When Co occupying an Al site at the coincidence-site-lattice Σ7 (321)[1̄11] symmetric tilt boundary in CsCl-type NiAl (solute at its minimum-energy site, area per solute 0.92 nm²) is calculated with r2SCAN, the shortest Co-Ni distance from the solute is 2.40 Å, the shortest Co-Al distance from the solute is 2.50 Å, the Bader charge of solute Co is -0.08 e, the local magnetic moment of the Co solute from Hirshfeld analysis is 1.88 Bohr magnetons and the cobalt solute atomic volume from Voronoi analysis is 12.0 Å^3.